formula	space group	case	method	result	measured
PtNiGeSi	#31	-1.2% biaxial strain parallel to (001)	PBEsol	a-axis lattice constant 3.452 Å; b-axis lattice constant 5.448 Å; lattice parameter c 5.927 Å; mass density 10.56 g/cc; average distance from each atom to its closest neighbor 2.393 Å; d<sub>min</sub>(Ni–first shell) 2.369 Å	-
SnSi	F-43m	-3% biaxial strain in the (111) plane	PBEsol	a-axis lattice constant 5.908 Å; mass density 4.735 g/cc; average distance from each atom to its closest neighbor 2.549 Å; d<sub>min</sub>(Sn–first shell) 2.549 Å; maximum first-shell bond length around tin 2.587 Å; (111) out-of-plane strain 1.525 %	-
GeSi<sub>2</sub>N<sub>4</sub>	#11	+0.8% uniaxial deformation along [010]	PBEsol	a-axis lattice constant 7.729 Å; b-axis lattice constant 2.989 Å; lattice parameter c 7.759 Å; mass density 3.940 g/cc; average distance from each atom to its closest neighbor 1.750 Å; d<sub>min</sub>(N–first shell) 1.732 Å	-
MgAgN	#62	-	PBEsol	a-axis lattice constant 7.599 Å; b-axis lattice constant 3.568 Å; lattice parameter c 5.714 Å; mass density 6.267 g/cc; average distance from each atom to its closest neighbor 2.244 Å; d<sub>min</sub>(Mg–first shell) 2.208 Å	-
Ti3Ni3Al2	Pm	+1% biaxial strain in the (001) plane	PBEsol	a-axis lattice constant 5.111 Å; b-axis lattice constant 4.212 Å; lattice parameter c 5.279 Å; mass density 5.789 g/cc; average distance from each atom to its closest neighbor 2.516 Å; d<sub>min</sub>(Al–first shell) 2.488 Å	-
CuCo<sub>2</sub>AlO<sub>4</sub>	#12	-	PBE	a-axis lattice constant 11.61 Å; b-axis lattice constant 2.880 Å; lattice parameter c 4.971 Å; mass density 5.499 g/cc; average distance from each atom to its closest neighbor 1.892 Å; conventional unit cell angle β 98.19 °	-
Ga<sub>2</sub>SeS	#187	at p = 3 GPa	PBE+D3(BJ)	a-axis lattice constant 3.620 Å; lattice parameter c 15.06 Å; mass density 4.868 g/cc; average distance from each atom to its closest neighbor 2.379 Å; d<sub>min</sub>(Se–first shell) 2.425 Å; maximum first-shell bond length around selenium 2.425 Å	-
ZrRh	Pm-3m	at 4 GPa	PBE	a-axis lattice constant 3.269 Å; mass density 9.226 g/cc; average distance from each atom to its closest neighbor 2.831 Å; average of the 8 shortest interatomic distances from the Zr site 2.831 Å	ZrRh (CsCl-type, Pm-3m) at ambient pressure: a = 3.255 Å (high-temperature form)